Pd2PtAg in Cmmm was studied in r2SCAN, where its Pd 4d PDOS per atom integrated over occupied states equals 9.3, its Pd 4d-band center vs. EF (occupied states) equals -2.38 eV, its Pt 5d PDOS per atom integrated over occupied states equals 9.0, its Pt 5d-band center vs. EF (occupied states) equals -2.86 eV, its Ag 4d PDOS per atom integrated over occupied states equals 9.8 and its Ag 4d-band center vs. EF (occupied states) equals -4.17 eV.

RbLiSeO3·2H2O in P1 was studied in r2SCAN, where its Rb 4p PDOS per atom integrated over occupied states equals 6.0, its occupied Rb 4p band centre relative to the VBM equals -9.25 eV, its H 1s PDOS per atom integrated over occupied states equals 0.4, its occupied H 1s band centre relative to the VBM equals -6.94 eV, its Se 4p PDOS per atom integrated over occupied states equals 2.2 and its occupied Se 4p band centre relative to the VBM equals -4.40 eV.

Sr2CuSbP in Cmc21 was studied in r2SCAN+rVV10, where its Cu 3d PDOS per atom integrated over occupied states equals 9.7, its Cu 3d-band center vs. EF (occupied states) equals -2.83 eV, its Sb 5s PDOS per atom integrated over occupied states equals 1.8, its Sb 5s-band center vs. EF (occupied states) equals -8.65 eV, its Sb 5p PDOS per atom integrated over occupied states equals 4.5 and its Sb 5p-band center vs. EF (occupied states) equals -1.62 eV.

Within r2SCAN, Y3Au4Si2 in C2/m is found to have an Y 4d PDOS per atom integrated over occupied states of 2.1, an Y 4d-band center vs. EF (occupied states) of -2.95 eV, an Au 5d PDOS per atom integrated over occupied states of 9.6, an Au 5d-band center vs. EF (occupied states) of -5.30 eV, a Si 3p PDOS per atom integrated over occupied states of 3.4 and a Si 3p-band center vs. EF (occupied states) of -3.02 eV.

LaRh3Sn2 in Imma was studied in r2SCAN, where its Sn 5s PDOS per atom integrated over occupied states equals 1.3, its Sn 5s-band center vs. EF (occupied states) equals -8.39 eV, its Sn 5p PDOS per atom integrated over occupied states equals 2.6 and its Sn 5p-band center vs. EF (occupied states) equals -3.63 eV.

C6H4Ag2AsNO6 in P2_1 was studied in r2SCAN+rVV10, where its As 4p PDOS per atom integrated over occupied states equals 1.4, its occupied As 4p band centre relative to the VBM equals -5.98 eV, its O 2p PDOS per atom integrated over occupied states equals 4.7, its occupied O 2p band centre relative to the VBM equals -4.49 eV, its N 2p PDOS per atom integrated over occupied states equals 1.8 and its occupied N 2p band centre relative to the VBM equals -9.24 eV.

CaLa5Sb6 in C2/m was studied in r2SCAN+rVV10, where its La 5d PDOS per atom integrated over occupied states equals 2.0, its La 4f PDOS per atom integrated over occupied states equals 0.1, its La 4f-band center vs. EF (occupied states) equals -0.71 eV, its Sb 5s PDOS per atom integrated over occupied states equals 1.6, its Sb 5s-band center vs. EF (occupied states) equals -8.02 eV and its Sb 5p PDOS per atom integrated over occupied states equals 4.0.

TiVAl in P63/mmc was studied in r2SCAN, where its Ti 3d PDOS per atom integrated over occupied states equals 2.9, its Ti 3d-band center vs. EF (occupied states) equals -1.53 eV, its V 3d PDOS per atom integrated over occupied states equals 4.0, its V 3d-band center vs. EF (occupied states) equals -1.66 eV, its Al 3p PDOS per atom integrated over occupied states equals 2.5 and its Al 3p-band center vs. EF (occupied states) equals -2.68 eV.